DFT results

Within WC, a neutral vacant titanium site (Va_{Ti}) (next to 3 C and 3 N) in trigonal C1 N2 Ti3 (space group P-3m1, no. 164) (24-atom cell) is found to have a N(E) within ~0.4 eV of EF of 0.253 states/eV per atom. Within LDA, a niobium-on-tantalum substitution (Nb_{Ta}) (next to 2 Ta and 6 W) in monoclinic Ta1 W1 (space group P2/m, no. 10) (1 in 16) is found to have a N(E) within ~0.4 eV of EF of 0.735 states/eV per atom. Hf substituting for Fe in bcc Fe (space group Im-3m) (3.12% Hf) was studied in PBE, where its N(E) within ~0.4 eV of EF equals 0.910 states/eV per atom, its spin polarization P close to the Fermi level equals 21.97 %, its net μ_spin per cell equals 67.23 μB and its maximum site-projected spin moment equals 2.330 μB. Within r²SCAN, a gallium-on-aluminum substitution (Ga_{Al}) in Cr2AlB2 MAB phase (under +1% of biaxial strain in the (100) plane (on the ordered crystal's own axes), 1 in 5) is found to have a N(E) within ~0.4 eV of EF of 0.532 states/eV per atom. Within LDA, an antimony-on-tellurium substitution (Sb_{Te}) (next to 2 Hf and 1 Ta) in monoclinic Hf1 Ta1 Te4 (space group P2/m, no. 10) (1 in 16) (remark: doubtful: the cells may differ in a second way, such as a distortion that only some of them made, so their differences needn't come from the stated change) is found to have a N(E) within ~0.4 eV of EF of 0.469 states/eV per atom. Within WC, Nb substituting for Ta (site 2 of 4) in TiTa2AlC2 (space group P3m1) (25% Nb) is found to have a N(E) within ~0.4 eV of EF of 0.337 states/eV per atom. CsCl-type AuMg was studied in PBEsol, where its N(E) within ~0.4 eV of EF equals 0.278 states/eV per atom. TiCrC2 (space group R-3m) was studied in PBEsol, where its N(E) within ~0.4 eV of EF equals 0.558 states/eV per atom. Ga substituting for Ge (next to 3 Ag and 6 Y) in YAgGe (space group P31m) (1 in 9) was studied in PBEsol, where its N(E) within ~0.4 eV of EF equals 0.247 states/eV per atom. monoclinic C5 Ge1 Pb2 Si4 (space group Pm, no. 6) was studied in revTPSS, where its N(E) within ~0.4 eV of EF equals 0.142 states/eV per atom. monoclinic O8 Ta1 Ti1 V2 (space group Pm, no. 6) was studied in r²SCAN, where its N(E) within ~0.4 eV of EF equals 0.264 states/eV per atom, its spin polarization P close to the Fermi level equals 99.92 % and its maximum site-projected spin moment equals 1.496 μB. A zinc-on-tin substitution (Zn_{Sn}) in hexagonal Cd1 Li1 Sn1 (space group P6_3/mmc, no. 194) (8.33% Zn) was studied in PBEsol, where its N(E) within ~0.4 eV of EF equals 0.286 states/eV per atom. SrAg4Sb2 (space group R-3m) was studied in r²SCAN, where its N(E) within ~0.4 eV of EF equals 0.127 states/eV per atom. An arsenic-on-tin substitution (As_{Sn}) (8-fold site) in orthorhombic Ba5 Sn3 (space group Fmmm, no. 69) (1 in 12) was studied in r²SCAN, where its N(E) within ~0.4 eV of EF equals 0.469 states/eV per atom. Within PBE+D3(BJ), trigonal Al1 Ga2 N2 P1 (space group P3m1, no. 156) is found to have a N(E) within ~0.4 eV of EF of 0.064 states/eV per atom. A neutral bromine interstitial (Br_{i}) in trigonal Br6 Ir1 Ru1 (space group P-31m, no. 162) (24-atom cell) was studied in r2SCAN+D3(BJ), where its N(E) within ~0.4 eV of EF equals 0.229 states/eV per atom.